Simulation summary

1. HgO8Pd4 (No. 166), with the lattice vectors of Pd4ZnO8: r²SCAN mean nearest-neighbor separation 2.053 Å, average distance from the Hg site to its 6 nearest neighbors 2.299 Å
2. YBiO2Se (Cmcm), -1.2% biaxial strain in the (100) plane: HSE06 average volume per atom 17.5 Å3/atom
3. BeCu2PbTe4 (No. 82): WC calculated Eg 0.00 eV
4. RbSe2Yb (No. 166), biaxially strained by -0.5% in the (0001) plane: HSE06 (remark: doubtful: two programs disagree under PBEsol; 4f levels left out) calculated Eg 2.81 eV
5. Al2GaP3 (No. 156), uniaxial strain ∥ [0001]: -0.8%: GGA-PBEsol (remark: without LO-TO splitting) highest optical phonon frequency at Γ 446 cm⁻¹
6. Hf2Se10Sn3 (No. 12), biaxially strained by +1.5% in the (001) plane: r2SCAN+D3(BJ) unit cell dimension a 14.24 Å, cell parameter along the b axis 3.843 Å, lattice parameter c 14.62 Å, ρ 6.242 g/cc, mean nearest-neighbor separation 2.694 Å, shortest bond length from Se to its first coordination sphere 2.677 Å
7. CS2 (No. 60): HSE06+D3 average volume per atom 30.3 Å3/atom
8. Cu4PdSr (No. 187): PET-OMat-S (machine-learned potential) E_f -0.20 eV atom⁻¹